[DFT (PBEsol)] NaLiAl2Si4O12 (C2): mean distance from Na to its 6 nearest neighbours = 2.332 Å, mean distance from Li to its 6 nearest neighbours = 2.274 Å
[DFT (LDA)] Na3Ba5Cs4 (Amm2): mean distance from Na to its 6 nearest neighbours = 3.962 Å